DFT-PBEsol predicts that hexagonal AsBe2K2P (11-20) (space group P-6m2) (3.8 Å thin film) has an avg. NN distance rNN of 2.387 Å, a geometric slab thickness excluding atomic radii of 2.883 Å and a minimum nearest-neighbour distance of 1.982 Å.
DFT-PBEsol predicts that the (101) surface plane of tetragonal copper monoxide (CuO) (space group P42/mmc) (5.0 Å thin film) has an avg. NN distance rNN of 1.837 Å, a geometric slab thickness excluding atomic radii of 3.491 Å and a minimum nearest-neighbour distance of 1.811 Å.
DFT-PBEsol predicts that alpha-calcium difluoride (111) (9.4 Å thin film) has an avg. NN distance rNN of 2.344 Å, a geometric slab thickness excluding atomic radii of 7.869 Å and a minimum nearest-neighbour distance of 2.340 Å.
DFT-PBEsol predicts that orthorhombic AlN3Sc2 (001) (space group Immm) (18.3 Å thin film) has an avg. NN distance rNN of 2.096 Å, a geometric slab thickness excluding atomic radii of 16.57 Å and a minimum nearest-neighbour distance of 1.970 Å.